Simulation summary

Formula	Space group	System	Theory	Result
Sm2InTe	R-3m	(10-14) surface	r²SCAN+rVV10	surface energy γ 0.82 J/m²
double perovskite Sr2CaTeO6	-	-	r²SCAN	depth of the in-gap state of the self-trapped hole 2.06 eV; hole self-trapping energy 0.749 eV